DFT results

WMo$_3$S$_6$Se$_2$ (space group No. 6), -1% axial strain in the [010] direction
functional: PBE+D3(BJ)
remark: doubtful
mean electron mass: 0.64 m_e

Ge$_2$SiC (space group No. 156), pressure: 1 GPa
functional: rev-vdW-DF2
lattice constant a: 3.015 Å
lattice constant c: 8.253 Å
density: 4.736 g/cm³
mean distance to the nearest neighbour: 2.059 Å
shortest distance from C to its first shell of neighbours: 1.846 Å
longest distance from C to its first shell of neighbours: 2.032 Å